DFT results

According to optB88-vdW, AgAu$_{2}$SrZn$_{2}$(10$\bar{1}$0) surface in P$\bar{3}$m1, no. 164 (film thickness 7.7 Å) has a work function φ of 4.3 eV.
At the revTPSS level, a neutral ruthenium antisite on the tungsten site in O$_{4}$RuW in Cmmm, no. 65 (24-atom host supercell) shows a near-Fermi-level density of states (DOS, window half-width ≈ 0.4 eV) of 0.469 states/eV per atom.
At the DFT-PBEsol level, CaMgP$_{4}$Si$_{2}$ in I$\bar{4}$, no. 82 shows an enthalpy of formation of -0.5 eV per atom.
According to r2SCAN+D3(BJ)-ATM, a neutral Zr vacancy (site 4 of 4) in Zr5Ti3N8 in Cmm2 (32-atom cell) has a near-Fermi-level density of states (DOS, window half-width ≈ 0.4 eV) of 0.337 states/eV per atom.
At the DFT-PBEsol level, Li$_{4}$SSe(101) surface in P4/mmm, no. 123 (film thickness 13.4 Å) shows a ⟨d$_{NN}$⟩ of 2.482 Å, a film thickness measured between the outermost atomic centers of 11.51 Å and a shortest interatomic contact of 2.415 Å.
At the DFT-PBEsol level, C$_{2}$NiSc(100) surface in P4/nmm, no. 129 (film thickness 8.3 Å) shows a near-Fermi-level density of states (DOS, window half-width ≈ 0.2 eV) of 0.494 states/eV per atom.
At the DFT-HSE06 level, a neutral nitrogen-site vacancy (site 4 of 6) in N$_{2}$OTi$_{2}$ in P1, no. 1 (30-atom supercell, referenced to the pure elements) (remark: doubtful: it includes the strain energy of another functional's geometry) shows a formation energy E$_{f}$ of 1.9 eV.
At the r2SCAN+rVV10 level, Zr substituting for Sn in Hf2SnSSe5 in P3m1 (1 in 4) (remark: doubtful: it includes the strain energy of another functional's geometry) shows an energy of substitution of -2.7 eV.
At the DFT-HSE06 level, NiPdSn$_{2}$(10$\bar{1}$0) surface in P$\bar{3}$m1, no. 164 (film thickness 6.9 Å) shows a calculated band-gap energy of 0.0 eV.
At the DFT-PBEsol level, O$_{4}$SbTl in Cmmm, no. 65 (remark: without LO-TO splitting) shows a maximum zone-center phonon frequency (no LO-TO splitting) of 687 cm-1.
At the DFT-HSE06 level, a cadmium substitutional on silver in AgKSe in P4/nmm, no. 129 (1/8 substitution) (remark: doubtful: it includes the strain energy of another functional's geometry) shows an energy of substitution of 0.7 eV.
At the DFT-HSE06 level, a sheet of Si2Se in Cmcm (2 layers) shows a calculated band-gap energy of 0.7 eV.
According to vdW-DF2, the (100) surface of CdHg2S3 in I-4m2 (8.3 Å film) (remark: doubtful: it includes the strain energy of another functional's geometry) has a surface energy γ of 0.3 J/m^2.
At the DFT-r2SCAN level, a neutral Cu interstitial in YNiCuSi2 in I-4m2 (25-atom cell) shows a largest atomic shift in the host crystal of 0.389 Å.
At the WC level, Cd$_{2}$MgS$_{6}$Zn$_{3}$ in Cm, no. 8 shows a calculated width of the largest electronic gap close to E$_{F}$ of 1.666 eV and a calculated highest occupied to lowest unoccupied eigenvalue gap of 1.666 eV.
According to r2SCAN+SOC, CdHg$_{2}$S$_{5}$Zn$_{2}$(11$\bar{2}$0) surface in R3m, no. 160 (film thickness 4.0 Å) (remark: doubtful: it includes the strain energy of another functional's geometry) has a surface energy γ of 0.3 J/m^2.
At the PET-MAD-S 1.6 (machine-learned potential) level, AgCu$_{2}$S$_{8}$Ti$_{3}$ in R$\bar{3}$m, no. 166 shows an elastic Debye temperature θ$_{D}$ of 342.1 K.
At the DFT-r2SCAN level, a (11$\bar{2}$0)-oriented surface of Cr$_{2}$GaC (chromium gallium carbide) in R$\bar{3}$m, no. 166 (film thickness 5.7 Å) shows a near-Fermi-level density of states (DOS, window half-width ≈ 0.2 eV) of 0.562 states/eV per atom, a spin polarisation near the Fermi level of 7.69 % and a max. atomic spin moment m$_{s}$ of 2.885 μ_B.
At the DFT-HSE06 level, O$_{2}$ScY in R$\bar{3}$m, no. 166 shows a calculated highest occupied to lowest unoccupied eigenvalue gap of 0.019 eV.
According to DFT-HSE06, a neutral magnesium antisite on the zirconium site in Mg$_{2}$O$_{4}$Zr in Fd$\bar{3}$m, no. 227 (28-atom host supercell) has a calculated width of the largest electronic gap close to E$_{F}$ of 4.442 eV, a calculated highest occupied to lowest unoccupied eigenvalue gap of 0.872 eV, a total magnetization of the cell of 2 μ_B and a max. atomic spin moment m$_{s}$ of 0.444 μ_B.
At the DFT-r2SCAN level, a neutral iridium antisite on the gallium site in FeGaIr in P$\bar{6}$2m, no. 189 (27-atom host supercell) shows a mean outward relaxation of the nearest neighbours around the defect of -0.031 Å and a largest atomic shift in the host crystal of 0.128 Å.
At the r2SCAN+D3(BJ)+SOC level, Pt$_{2}$Se$_{4}$Te$_{2}$Zr in P3m1, no. 156 shows a near-Fermi-level density of states (DOS, window half-width ≈ 0.4 eV) of 0.223 states/eV per atom.
At the MS0 level, a neutral indium-site vacancy in AlIn$_{2}$N$_{4}$Sc in Amm2, no. 38 (32-atom host supercell) shows a total magnetization of the cell of 3 μ_B and a max. atomic spin moment m$_{s}$ of 0.563 μ_B.
According to SevenNet-0 (machine-learned potential), N$_{4}$OSTi$_{4}$ in Cm, no. 8 has a K$_{0}$ of 42 GPa.
According to DFT-PBEsol, Ag4MnCoAl2S8 in C2 has a near-Fermi-level density of states (DOS, window half-width ≈ 0.4 eV) of 0.464 states/eV per atom, a spin polarisation near the Fermi level of 31.95 %, a max. atomic spin moment m$_{s}$ of 3.387 μ_B and a formation energy referenced to the I$\bar{4}$ phases of Ag$_{2}$MnAlS$_{4}$ and Ag$_{2}$CoAlS$_{4}$ of 2.417 meV atom⁻¹.
At the BLYP level, a phosphorus substitutional on nitrogen (site 6 of 7) in CMo$_{6}$N$_{7}$Nb$_{2}$ in P3m1, no. 156 (with 14.3% phosphorus) shows a near-Fermi-level density of states (DOS, window half-width ≈ 0.4 eV) of 0.409 states/eV per atom.
At the DFT-HSE06 level, GeNiO$_{3}$(0001) surface in R$\bar{3}$, no. 148 (film thickness 13.6 Å) shows a calculated band-gap energy of 4.3 eV.
At the DFT-r2SCAN level, N$_{3}$ScW(010) surface in P2$_{1}$/m, no. 11 (film thickness 6.9 Å) shows an EA of 3.0 eV.
At the DFT-r2SCAN level, Al$_{4}$HgPt$_{10}$Zn in Immm, no. 71 shows a near-Fermi-level density of states (DOS, window half-width ≈ 0.4 eV) of 0.205 states/eV per atom and a formation energy referenced to the Cmmm phases of Pt$_{5}$ZnAl$_{2}$ and Pt$_{5}$HgAl$_{2}$ of 8.515 meV atom⁻¹.
At the DFT-HSE06 level, a (010) slab of AuCa$_{2}$Pd (thickness t ≈ 9 Å (ordered-cell indices)) (remark: doubtful) shows a near-Fermi-level density of states (DOS, window half-width ≈ 0.2 eV) of 0.420 states/eV per atom.
According to MS-B86bl, Mg substituting for Bi in HfZrBi in Pnma (1 in 8) (remark: doubtful: it includes the strain energy of another functional's geometry) has an energy of substitution of 1.9 eV.
At the optPBE-vdW level, a silver substitutional on cadmium in a sheet of CdI$_{2}$ (cadmium iodide) (1/16 substitution) shows a total magnetization of the cell of 1 μ_B and a max. atomic spin moment m$_{s}$ of 0.164 μ_B.